[LDA] GeSi5N8 (space group I-4), +0.75% uniaxial strain along [110]: E(ε) − E(0) = 0.608 meV/atom, uniaxial stress (+ tensile, − compressive) = 2.804 GPa
[WC] W3GeSi5 (space group Fmm2), -3% uniaxial strain along [001], other dimensions held: E(ε) − E(0) = 21.27 meV/atom, uniaxial stress (+ tensile, − compressive) = -17.63 GPa
[SCAN] monoclinic Hf3TiO8 (space group P2/m), -0.5% (100) biaxial strain: E(ε) − E(0) = 0.707 meV/atom, direction-averaged in-plane stress σip (positive for tension) = -1.659 GPa
[PBE] triclinic Cd2B2O5 (space group P-1), +0.5% (010) biaxial strain: E(ε) − E(0) = 0.248 meV/atom, direction-averaged in-plane stress σip (positive for tension) = 0.729 GPa
[MACE-MPA-0 (machine-learned potential)] trigonal Pt2Al3 (space group P-3m1), -2.4% (0001) biaxial strain: E(ε) − E(0) = 14.73 meV/atom, direction-averaged in-plane stress σip (positive for tension) = -6.116 GPa
[rev-vdW-DF2] tetragonal PtZnO2 (space group P4/nmm), -0.75% (001) biaxial strain: E(ε) − E(0) = 2.360 meV/atom, direction-averaged in-plane stress σip (positive for tension) = -3.890 GPa
[PBEsol] V6GaGe (space group Pm-3), +2% biaxial strain in the (001) plane, other dimensions held (remark: doubtful): E(ε) − E(0) = 12.35 meV/atom
[PBEsol] GaAlO3 (space group R32), +2% biaxial strain in the (0001) plane, other dimensions held: E(ε) − E(0) = 12.28 meV/atom, direction-averaged in-plane stress σip (positive for tension) = 10.83 GPa
[rigid-ion Morse (force field)] tetragonal LiCuO (space group I4/mmm), strained +3.38% in shear between [110] and [001]: E(ε) − E(0) = -0.162 meV/atom, τ_shear = -0.127 GPa
[PBE] trigonal Ti2Si3C5 (space group P3m1), ε_[0001] = +0.5%, uniaxial (remark: doubtful: it includes the strain energy of another functional's geometry): E(ε) − E(0) = -0.618 meV/atom
[r2SCAN] GeBrI, nanosheet, in-plane strain: +1.5%, biaxial: E(ε) − E(0) = 2.229 meV/atom, average in-plane stress σ2D (+ tensile, − compressive) = 0.485 N/m
[PET-OMat-S (machine-learned potential)] monoclinic Co4B3 (space group C2/c), ε_[100] = -0.5%, uniaxial: E(ε) − E(0) = 0.227 meV/atom, uniaxial stress (+ tensile, − compressive) = -1.771 GPa
[PBEsol] rhombohedral In3GaO6 (space group R3), +0.8% (10-10) biaxial strain: E(ε) − E(0) = 1.053 meV/atom, direction-averaged in-plane stress σip (positive for tension) = 2.021 GPa
[PBEsol] orthorhombic Ba3ZrTi2O9 (space group Pmm2), ε_[001] = +1%, uniaxial: E(ε) − E(0) = 0.519 meV/atom, uniaxial stress (+ tensile, − compressive) = 1.478 GPa
[PBEsol+D3(BJ)-ATM] InAs, +0.75% (110) biaxial strain: E(ε) − E(0) = 1.014 meV/atom, direction-averaged in-plane stress σip (positive for tension) = 0.807 GPa
[PBEsol] monoclinic Ga3AlP3As (space group Cm), -1.5% (010) biaxial strain: E(ε) − E(0) = 5.382 meV/atom, direction-averaged in-plane stress σip (positive for tension) = -2.690 GPa
[SevenNet-l3i5 (machine-learned potential)] tetragonal Hf2GeSiO8 (space group I-4), (001) biaxial strain, ε∥ = +1.6%, ε⊥ = 0: E(ε) − E(0) = 9.055 meV/atom, direction-averaged in-plane stress σip (positive for tension) = 8.615 GPa
[PET-OMat-S (machine-learned potential)] monoclinic Sn3Si3N8 (space group Pm), -1.2% (010) biaxial strain: E(ε) − E(0) = 3.434 meV/atom, direction-averaged in-plane stress σip (positive for tension) = -3.622 GPa
[PBEsol] rhombohedral ScInO3 (space group R3c), (10-10) biaxial strain, ε∥ = +1%, ε⊥ = 0: E(ε) − E(0) = 2.832 meV/atom, direction-averaged in-plane stress σip (positive for tension) = 3.655 GPa
[PBE] monoclinic ScIn7N8 (space group C2/m), ε_[001] = -2%, uniaxial: E(ε) − E(0) = 4.259 meV/atom, uniaxial stress (+ tensile, − compressive) = -5.220 GPa
[PET-OMAD-S (machine-learned potential)] tetragonal ZnIn2Se4 (space group I-4), +1% (001) biaxial strain: E(ε) − E(0) = 0.753 meV/atom, direction-averaged in-plane stress σip (positive for tension) = 0.454 GPa
[r2SCAN] Hg3Zn3SeTe5 (space group P3m1), +1.5% biaxial strain in the (0001) plane, other dimensions held: E(ε) − E(0) = 4.105 meV/atom, direction-averaged in-plane stress σip (positive for tension) = 1.422 GPa
[PET-MAD-S 1.6 (machine-learned potential)] trigonal NiMoAl10 (space group P312), -1.5% (0001) biaxial strain: E(ε) − E(0) = 5.276 meV/atom, direction-averaged in-plane stress σip (positive for tension) = -4.141 GPa
[PBE] cubic BaSrTi2O6 (space group Fm-3m), (111) biaxial strain, ε∥ = +3%, ε⊥ = 0: E(ε) − E(0) = 26.03 meV/atom, direction-averaged in-plane stress σip (positive for tension) = 10.56 GPa
[PET-MAD-S 1.6 (machine-learned potential)] monoclinic Au2InGaO4 (space group C2/m), ε_[001] = -2%, uniaxial: E(ε) − E(0) = 2.642 meV/atom, uniaxial stress (+ tensile, − compressive) = -3.166 GPa
[PBEsol] HfZrCSe (space group R3m), +2.4% biaxial strain in the (0001) plane: E(ε) − E(0) = 17.08 meV/atom, direction-averaged in-plane stress σip (positive for tension) = 7.080 GPa
[PBE] tetragonal SrPbHfTiO6 (space group I-4), +2% (100) biaxial strain: E(ε) − E(0) = 7.029 meV/atom, direction-averaged in-plane stress σip (positive for tension) = 3.926 GPa
[PBE+D3(BJ)] rhombohedral GaS (space group R-3m), ε_[1-100] = -2%, uniaxial: E(ε) − E(0) = 2.824 meV/atom, uniaxial stress (+ tensile, − compressive) = -1.957 GPa
[PBEsol] rhombohedral PbSiF6 (space group R-3), +0.5% (10-10) biaxial strain: E(ε) − E(0) = 0.120 meV/atom, direction-averaged in-plane stress σip (positive for tension) = 0.287 GPa
[GFN1-xTB (tight binding)] tetragonal In2PAs (space group P-4m2), ε_[100] = +2%, uniaxial: E(ε) − E(0) = 1.854 meV/atom, uniaxial stress (+ tensile, − compressive) = 1.096 GPa
[PET-MAD-S 1.6 (machine-learned potential)] tetragonal RuPd2NiGe2 (space group P-4m2), (001) biaxial strain, ε∥ = +1%, ε⊥ = 0: E(ε) − E(0) = 3.081 meV/atom, direction-averaged in-plane stress σip (positive for tension) = 3.348 GPa
[CHGNet 0.3.0 (machine-learned potential)] cubic LiV2O4 (space group Fd-3m), -4.5% uniaxial deformation along [001], cell otherwise fixed: E(ε) − E(0) = 5.487 meV/atom, uniaxial stress (+ tensile, − compressive) = -4.231 GPa